First-principles data

With optB88-vdW, we obtain for SnGaAu2La (P4/nmm, No. 129) a calculated band gap of 0.00 eV.
Calculations on an isolated sheet of ordered W0.5Mo0.5S1.5Se0.5 (Pmn21, No. 31) (1L) with rVV10 yield a calculated band gap of 1.63 eV.
With LDA, we obtain for the (110) facet of InFeZr2 (P4/mmm, No. 123) (film 4.4 angstroms in thickness) a calculated band gap of 0.00 eV.
Calculations on Zn6Ag2Mg (C2/m, No. 12) with HSE06 yield a calculated band gap of 0.00 eV.
Calculations on the (311) facet of fluorite-type NiSi2 (film 14.6 angstroms in thickness) with r²SCAN yield a calculated band gap of 0.00 eV.
Calculations on a film, in (110) orientation, of MoV2Ti (thickness ~9 Å, Hf replacing the outermost Ti atoms) with HISS yield a calculated band gap of 0.00 eV.
Calculations on SnNa2I3Cl (Amm2, No. 38) with HSE06 yield a calculated band gap of 2.88 eV.
Calculations on the (010) facet of La6Te3SeS2 (C2/m, No. 12) (film 12.9 angstroms in thickness) with r²SCAN yield a calculated band gap of 0.00 eV.
With HSE06, we obtain for Cr2MoZrC2 (P4mm, No. 99) a calculated band gap of 0.00 eV.
With PBE0-1/3, we obtain for cristobalite-type GeO2 (P41212, No. 92) a calculated band gap of 7.21 eV. When GeO2 (rutile, P42/mnm) is measured, the band gap is 4.68 eV.
Calculations on the (100) facet of RhFeBaAs2 (I-4m2, No. 119) (film 7.9 angstroms in thickness) with r²SCAN+rVV10 yield a calculated band gap of 0.00 eV.
With PBEsol+DMFT, we obtain for the (100) surface of TiMnSb (P4/nmm) (8.1 Å film) a calculated band gap of 0.00 eV.